- Tl3WO3F3 (R3), at 2 GPa: BEEF-vdW direction-averaged hole mass m_h (harmonic mean) 2.622 m_0
- HfTiNi2Si2 (R3m): r2SCAN direction-averaged hole mass m_h (harmonic mean) 0.814 m_0
- C₆H₃Cl₃ (#15), at 4 gigapascals: r2SCAN+D3(BJ) direction-averaged hole mass m_h (harmonic mean) 1.372 m_0
- SnNaF₂Br (#11): LDA (remark: doubtful) direction-averaged hole mass m_h (harmonic mean) 1.394 m_0